| Compound | Symmetry | Theory | Shortest interatomic distance involving Mg [Å] |
|---|---|---|---|
| high-temperature clinoenstatite (MgSiO₃) | C2/c, no. 15 | PBE | 2.031 |